TlInAs2 [Cmmm] | r²SCAN+rVV10 | cell volume per atom 30.8 Å^3/atom
AsIn2Se6V [P21/m] | r²SCAN+rVV10 | cell volume per atom 24.8 Å^3/atom
Fe3ScSi2 [P6/mmm] | r²SCAN | cell volume per atom 13.4 Å^3/atom
Ag2RuSe5Si [P-1], no spin | r²SCAN+rVV10 | cell volume per atom 21.2 Å^3/atom
Cr2GeHfSe6 [Fdd2] | r²SCAN | cell volume per atom 22.9 Å^3/atom
InC2 [Immm] | r²SCAN+rVV10 | cell volume per atom 16.8 Å^3/atom
GeSSe2 [P-1] | r²SCAN | cell volume per atom 28.9 Å^3/atom
CrMoO3 [P2/c] | r²SCAN+U | cell volume per atom 10.8 Å^3/atom